Calculations on TaNb$_{2}$MoCo$_{2}$ (space group Fmm2, No. 42) with anisotropic Eliashberg theory in PBEsol yield a superconducting temperature by anisotropic Eliashberg theory of 1.6 K.